Computed values

Crystal, Symmetry, Case, Method, Computed band gap [eV]
Pb2ZrTiO6, Pmm2, +0.5% biaxial strain in the (100) plane, PBE, 2.33